Computed values

We ran MACE-MPA-0 (machine-learned potential) on Pr2ZrO2 [I4/mmm] and found that its volume per atom is 23 A^3/atom.
We ran r2SCAN on Co5Ir [P4/mmm] and found that its total magnetic moment per atom is 1.7 Bohr magnetons per atom.
We ran LAK on LaPdAs [P-6m2] and found that its enthalpy of formation is -1.3 eV per atom.
We ran r2SCAN on Mo₂Ni₂Ge₃Si [Pm] and found that its average Mo-site bond length (12 nearest neighbors) is 2.786 Å.
When PdO₂F [C222₁] (+1.5% (010) biaxial strain) is calculated with r2SCAN, the lattice parameter a is 5.723 Å, the cell parameter along the b axis is 6.403 Å, the unit cell dimension c is 5.141 Å, the theoretical density is 5.551 g/cm^3, the average nearest-neighbor distance is 1.673 Å and the shortest O–X distance (X in the first shell) is 1.314 Å.
We ran r2SCAN on MgPd₃Cu₂ [P3̄m1] (+4.5% (101̄0) biaxial strain) (remark: doubtful: the k-mesh, or the interpolation on it, may be too coarse) and found that its near-Fermi-level density of states (DOS, window half-width ≈ 0.2 eV) is 0.222 states/eV per atom.
When Al7P6Sb [Cm] (at 1 GPa) is calculated with HSE06, the calculated band gap is 1.2 eV.
We ran LDA on Rb3NbSe3Te [Cc] (remark: doubtful: it includes the strain energy of another functional's geometry) and found that its enthalpy of formation is -1.1 eV per atom.
We ran PBEsol on Ru₂Co₇Ni [P3m1] (at 20 GPa) and found that its lattice parameter a is 2.482 Å, its unit cell dimension c is 19.38 Å, its theoretical density is 10.82 g/cm^3, its average nearest-neighbor distance is 2.383 Å and its average Ru-site bond length (12 nearest neighbors) is 2.477 Å.
When YZr₂Au₃ [P4/mmm] is calculated with PET-OMAD-S (machine-learned potential), the bulk modulus is 113 GPa.
We ran LAK on Sc2SbSe [R-3m] (on the lattice of Sc2SbTe) and found that its near-Fermi-level density of states (DOS, window half-width ≈ 0.2 eV) is 0.548 states/eV per atom and its average electron speed at the Fermi level is 4.588 10⁵ m/s.
When ordered Hg₀.₄Cd₀.₆Te [R3m] (+2% (112̄0) biaxial strain) is calculated with HSE06, the calculated minimum direct band gap is 0.544 eV, the strain energy is 5.685 meV per atom and the average of the two in-plane principal stresses (tension taken as positive) is 1.349 GPa.
We ran HSE03 on WMn4Al [F-43m] (remark: doubtful) and found that its bulk modulus is 92 GPa.
We ran HSE06+D3(BJ) on TiTa₂NbS₈ [P2/m] and found that its near-Fermi-level density of states (DOS, window half-width ≈ 0.4 eV) is 0.347 states/eV per atom.
We ran PBEsol+DMFT on Nd₂MnReSn₂ [P4̄m2] (remark: 4f levels left out) and found that its calculated band gap is 0.0 eV.
We ran PBE0 on He [P63/mmc] (at 1.5 GPa) and found that its calculated band gap is 21.5 eV.